Formula, Symmetry, Case, Functional, Remark, Result
TiB, Cmcm, -, PET-OMAD-S (machine-learned potential), without LO-TO splitting, maximum zone-center phonon frequency (no LO-TO splitting) 740 cm-1
cubic Lu3Zr, "Pm-3m, #221", -, DFT (LDA), -, bulk modulus K 65 GPa
CdZn5S6, Pmm2, -, DFT-PBEsol, -, lowest zone-center optical phonon frequency (negative if imaginary) 48.45 cm-1; Tr(κ_L)/3 at room temperature 15.16 W/mK; directionally averaged lattice thermal conductivity at room temperature without isotope scattering 16.20 W/mK
tetragonal AgMg2AlTe4, "I-42m, #121", 1.5 GPa, DFT-HSE06, -, theoretical minimum direct band gap 2.786 eV
W2NbIr, P42/mmc, on the lattice of Ta2NbIr, r²SCAN+SOC, -, mean density of states in a window of roughly ±0.2 eV centred on E_F 1.116 states/eV per atom
Ag3AsS2Te2, C2, on the lattice of Ag3SbS2Te2, HISS, -, theoretical band gap 1.27 eV
trigonal Rb6OPo2, "P-3m1, #164", -, PET-MAD-S 1.6 (machine-learned potential), -, bulk modulus K 14 GPa
cubic triiron silicide (Fe3Si), "Fm-3m, #225", -1.6% uniaxial strain parallel to [001], HISS, doubtful, lowest zone-center optical phonon frequency (negative if imaginary) 73.06 cm-1